Calculated properties

formula & symmetry & theory & remark & enthalpy of mixing ΔH_mix from the P-62m end members SrI2 and CaI2 [meV/atom] \\
\hline
Sr2CaI6 & P-62m & HSE06 hybrid DFT & doubtful: it includes the strain energy of another functional's geometry & -6.679 \\